Calculated properties

Calculations on a neutral Cl vacancy defect in cubic Fr2LiInCl6 (space group Fm-3m) (30-atom supercell) with r2SCAN yield an average outward breathing displacement of the defect's nearest neighbours of 0.152 Å and a maximum host-atom displacement of 0.354 Å. Calculations on monoclinic ordered InGa0.5Al0.5Se3 (space group C2/c) with PBEsol yield a calculated energy band gap of 0.60 eV. With r2SCAN+D3(BJ), we obtain for monoclinic ordered Hf0.25Zr0.25Ti0.5S2 (space group C2/m) a hole effective mass (harmonic mean over directions) of 0.653 m0. With SevenNet-l3i5 (machine-learned potential), we obtain for a neutral Ni vacancy defect in cubic HfPtNi4 (space group F-43m) (24-atom supercell, elemental reference states) an energy of formation of 0.97 eV. Calculations on tetragonal ordered W0.6Mo0.4Si2 (space group I4/mmm) with PET-MAD-S 1.6 (machine-learned potential) yield an elastic constant C44 of 186.7 GPa and a νH of 0.154. Calculations on a (1 1 0)-oriented surface of tetragonal LaSc2Ni (space group P4/mmm) (film thickness 4.6 Å) with HSE06 yield a near-Fermi-level density of states (DOS, window half-width ≈ 0.2 eV) of 0.805 states/eV per atom. Calculations on a neutral Ga vacancy defect (site 3 of 3) in tetragonal Ga2AlN3 (space group P-4m2) (48-atom supercell, elemental reference states) with WC (remark: doubtful: it includes the strain energy of another functional's geometry) yield an energy of formation of 7.55 eV. Calculations on Pd3Mg (space group Fmmm) with r2SCAN yield a near-Fermi-level density of states (DOS, window half-width ≈ 0.4 eV) of 0.742 states/eV per atom, a G_VRH of 47.10 GPa, a VRH-averaged elastic modulus E of 127.4 GPa, a νH of 0.353, a longitudinal sound velocity vl (polycrystalline) of 4.709 km s⁻¹ and a transverse elastic wave velocity in the polycrystal of 2.245 km s⁻¹. With DD-r2SCANH, we obtain for a substitutional Te impurity at the I site in monoclinic MgH4O2I2 (space group C2/m) (1 of 6 replaced) a calculated energy of the lowest unoccupied state relative to the highest occupied state of 2.971 eV, a net spin magnetization integrated over the cell of 1 μB and a maximum site-projected spin moment of 0.567 μB. Calculations on a 2D slab of monoclinic AsSeCl (space group P2_1/m) (1L nanosheet) with MGGAC yield a valence band maximum below the vacuum level of 6.52 eV. Calculations on tetragonal TaPt2 (space group I4/mmm) with r2SCAN-L yield a calculated energy band gap of 0.00 eV. Calculations on a neutral Sr vacancy in Sr2Pt3Sn (space group R-3m) (24-atom cell) with PBEsol yield a near-Fermi-level density of states (DOS, window half-width ≈ 0.4 eV) of 0.444 states/eV per atom. Calculations on a substitutional Sn impurity at the Sb site (site 2 of 4) in orthorhombic ordered In0.4Al0.6P0.2Sb0.8 (space group Imm2) (1 of 20 replaced) with PBEsol (remark: doubtful) yield a net spin magnetization integrated over the cell of 0.221 μB and a maximum site-projected spin moment of 0.025 μB. Calculations on a (11-20)-oriented surface of rhombohedral Au2Cu3InSn6 (space group R-3) (film thickness 7.5 Å) with HSE12s yield a work function φ of 4.39 eV. Calculations on monoclinic ordered Mg0.5Zn0.5SiO3 (space group C2/c) with SevenNet-l3i5 (machine-learned potential) yield a volume per atom of 11.4 Å3/atom. Calculations on a substitutional Sb impurity at the Si site in orthorhombic SiBi3S6 (space group Cmc2_1) (1 of 4 replaced) with r2SCAN yield a substitutional energy of 0.47 eV. With MACE-MPA-0 (machine-learned potential), we obtain for rhombohedral Mn2Fe2Co (space group R-3m) a volume per atom of 11.2 Å3/atom. Calculations on a (0 0 1)-oriented surface of orthorhombic MnRhP (space group Pnma) (film thickness 3.5 Å) with r2SCAN yield a near-Fermi-level density of states (DOS, window half-width ≈ 0.2 eV) of 0.347 states/eV per atom, an electron spin polarization in an energy window around EF of -5.61 % and a maximum site-projected spin moment of 4.236 μB. Calculations on a substitutional Sb impurity at the Te site in trigonal Zn3S2Te (space group P3m1) (1 of 4 replaced) with r2SCAN+D4 (remark: doubtful: the moment doesn't fit the electron count, so bands are partly filled on this k-mesh) yield a net spin magnetization integrated over the cell of 0.556 μB and a maximum site-projected spin moment of 0.132 μB. With r2SCAN, we obtain for a substitutional Ge impurity at the N site (site 3 of 3) in monoclinic Y2C3N6 (space group C2/m) (1 of 18 replaced) a calculated widest gap in the density of states around EF of 1.002 eV and a calculated energy of the lowest unoccupied state relative to the highest occupied state of 1.002 eV. With r2SCAN, we obtain for a neutral Ge-on-C antisite (site 2 of 3) in Ge4Si5C3 (space group P3m1) (36-atom cell, from the pure elements) an energy of formation of -1.18 eV. With r2SCAN, we obtain for Te substituting for Ta in 2H-TaSe2 (space group P63/mmc) (1 in 8) (remark: doubtful: the cells may differ in a second way, such as a distortion that only some of them made, so their differences needn't come from the stated change) a near-Fermi-level density of states (DOS, window half-width ≈ 0.4 eV) of 0.504 states/eV per atom. Calculations on a neutral Ge vacancy defect (5-fold site) in tetragonal Ca2Pt4CuGe3 (space group P-4m2) (30-atom supercell) with r2SCAN-L yield a near-Fermi-level density of states (DOS, window half-width ≈ 0.4 eV) of 0.482 states/eV per atom. Calculations on a substitutional Hg impurity at the In site (11-fold site) in tetragonal ScAuIn5 (space group P4/mmm) (1 of 20 replaced) with r2SCAN yield an a of 4.713 Å, a c of 7.342 Å, an average distance from the impurity site to the 11 nearest atoms of 3.144 Å and a per-atom volume change ΔV/V0 of -0.523 %.